When cubic TaRu$_3$H (space group Pm$\bar{3}$m) is calculated with DFT (PBEsol), the logarithmic mean energy of the phonons that couple is 21.7 meV, the London penetration depth without defects is 36 nm, the coherence length without defects is 115 nm, the spread of the superconducting gap over the Fermi surface is 67 % and the product of λ and the phonons' mean square energy is 657 meV².
When cubic PdTeSe (space group P2$_1$3) is calculated with DFT (PBEsol), the logarithmic mean energy of the phonons that couple is 11.6 meV, the London penetration depth without defects is 94 nm, the coherence length without defects is 76 nm, the spread of the superconducting gap over the Fermi surface is 56 % and the product of λ and the phonons' mean square energy is 129 meV².
We ran DFT (PBEsol) on RhCuZn2 (space group I4/mmm) and found that its logarithmic mean energy of the phonons that couple is 13.7 meV and its product of λ and the phonons' mean square energy is 56 meV².